Calculated properties

NiPdZn₂As₂ (nickel palladium zinc arsenide) in P4̄m2, uniaxially strained by -0.75% along [100]
functional: r2SCAN
lowest optical phonon frequency at Γ (imaginary shown as negative): 66.68 cm^-1

ZrGeSb in P4/nmm
functional: HSE06
lowest optical phonon frequency at Γ (imaginary shown as negative): 101.6 cm^-1

NiAs-type baria, -3% isotropic strain within the (112̄0) plane
functional: r2SCAN
lowest optical phonon frequency at Γ (imaginary shown as negative): 85.61 cm^-1

In2Al2PAs3 in Cm
functional: PBEsol
lowest optical phonon frequency at Γ (imaginary shown as negative): 41.43 cm^-1

Mg4ZnTe5 in R3m
functional: PBEsol
lowest optical phonon frequency at Γ (imaginary shown as negative): 23.19 cm^-1

HfMoS3Te in P3m1, +1.6% biaxial strain in the (0001) plane, other dimensions held
functional: r2SCAN+rVV10
lowest optical phonon frequency at Γ (imaginary shown as negative): 22.34 cm^-1

TiSeTe in P3̄m1
functional: BEEF-vdW
lowest optical phonon frequency at Γ (imaginary shown as negative): 17.60 cm^-1

Ti₂Pd₂GeSi in R3m
functional: B3LYP
lowest optical phonon frequency at Γ (imaginary shown as negative): 62.54 cm^-1

Li5AgH4At2 in C222
functional: r2SCAN
lowest optical phonon frequency at Γ (imaginary shown as negative): -198.2 cm^-1
average high-frequency dielectric constant: 4.926
static refractive index n(0) averaged over directions: 2.219

CsRb₂TaTe₄ (cesium rubidium tantalum telluride) in I4̄2m
functional: r2SCAN
lowest optical phonon frequency at Γ (imaginary shown as negative): 33.65 cm^-1
average high-frequency dielectric constant: 4.359
static refractive index n(0) averaged over directions: 2.088

Ti₄FeNi intermetallic in P4/mmm
functional: EAM (force field)
lowest optical phonon frequency at Γ (imaginary shown as negative): 122.7 cm^-1

Li₂CdSnS₄ (lithium cadmium tin sulfide) in I4̄2m, +3% isotropic strain within the (001) plane
functional: r2SCAN
lowest optical phonon frequency at Γ (imaginary shown as negative): 72.65 cm^-1
average high-frequency dielectric constant: 4.792
static refractive index n(0) averaged over directions: 2.189
optical birefringence (extraordinary minus ordinary): -0.112

Hf₂Ti₂Ru intermetallic in R3̄m, at the lattice parameters of Ti₂Nb₂Ru
functional: MACE-MPA-0 (machine-learned potential)
lowest optical phonon frequency at Γ (imaginary shown as negative): 107.0 cm^-1

hexagonal InGaO₃, +1.6% isotropic strain within the (112̄0) plane
functional: PBEsol
lowest optical phonon frequency at Γ (imaginary shown as negative): 80.21 cm^-1
direction-averaged lattice contribution to the thermal conductivity at room temperature: 18.18 W/m-K
κ_L perpendicular to c at room temperature: 19.49 W/m-K
κ_L,c(300 K): 15.54 W/m-K
lattice thermal conductivity (κ_xx + κ_yy + κ_zz)/3 at room temperature with one isotope per element: 18.25 W/m-K

NiAs-type NbS in P63/mmc, -1% uniaxial strain along [1-100]
functional: PBEsol
lowest optical phonon frequency at Γ (imaginary shown as negative): 151.7 cm^-1

LiTiCu4 in F-43m, on the lattice of LiZrCu4
functional: PBEsol
lowest optical phonon frequency at Γ (imaginary shown as negative): 88.53 cm^-1

MgNb₂Rh₃ intermetallic in P4/mmm
functional: HSE06
lowest optical phonon frequency at Γ (imaginary shown as negative): 84.39 cm^-1

MoSi2-type Ti2Zn in I4/mmm
functional: LDA+SOC
lowest optical phonon frequency at Γ (imaginary shown as negative): 193.6 cm^-1

MgInBr₂Cl in P4/mmm, +3% strain along the [110] axis, no transverse cell relaxation
functional: r2SCAN
lowest optical phonon frequency at Γ (imaginary shown as negative): -34.97 cm^-1

HgIn₄Sb₄S in R3m, uniaxially strained by +2% along [11̄00]
functional: PBEsol
lowest optical phonon frequency at Γ (imaginary shown as negative): 15.92 cm^-1

yttrium disilicide in I4/mmm
functional: HSE03
lowest optical phonon frequency at Γ (imaginary shown as negative): 189.9 cm^-1

Pt₂CdGa intermetallic in P4/mmm
functional: HSE06
lowest optical phonon frequency at Γ (imaginary shown as negative): 61.22 cm^-1

Nb₅RuCN₅ in P3m1
functional: PBEsol
lowest optical phonon frequency at Γ (imaginary shown as negative): -169.3 cm^-1

Ti₃TaIn₂ intermetallic in P4/mmm
functional: PET-MAD-S 1.6 (machine-learned potential)
lowest optical phonon frequency at Γ (imaginary shown as negative): 80.73 cm^-1

CdZn5S3Te3 in P3m1
functional: PBEsol
lowest optical phonon frequency at Γ (imaginary shown as negative): 23.02 cm^-1
direction-averaged lattice contribution to the thermal conductivity at room temperature: 3.065 W/m-K
κ_L perpendicular to c at room temperature: 3.815 W/m-K
lattice thermal conductivity (κ_xx + κ_yy + κ_zz)/3 at room temperature with one isotope per element: 3.138 W/m-K

magnesium gallium selenide in R3̄m, at the lattice parameters of MgAl₂Se₄
functional: LDA
lowest optical phonon frequency at Γ (imaginary shown as negative): 35.14 cm^-1

elemental bismuth-I, -1.6% isotropic strain within the (112̄0) plane
functional: PET-OMat-S (machine-learned potential)
lowest optical phonon frequency at Γ (imaginary shown as negative): 75.49 cm^-1

CaZrIr₂ intermetallic in P4/mmm, -1.5% isotropic strain within the (001) plane
functional: PBEsol
lowest optical phonon frequency at Γ (imaginary shown as negative): 88.74 cm^-1

half-Heusler VCoSb, at a pressure of 2.5 GPa
functional: PBEsol
lowest optical phonon frequency at Γ (imaginary shown as negative): 228.8 cm^-1

B₂AsN in P4̄m2, +1.5% isotropic strain within the (001) plane
functional: MACE-MPA-0 (machine-learned potential)
remark: doubtful: it relaxed to a cell whose proportions differ from the given one's by over 8%
lowest optical phonon frequency at Γ (imaginary shown as negative): 316.1 cm^-1

Hf₃Rh₆Zn₂Ga intermetallic in Immm
functional: PBEsol
lowest optical phonon frequency at Γ (imaginary shown as negative): 85.48 cm^-1

CaMgSe₂ (calcium magnesium selenide) in P4/mmm
functional: optB88-vdW
lowest optical phonon frequency at Γ (imaginary shown as negative): 75.90 cm^-1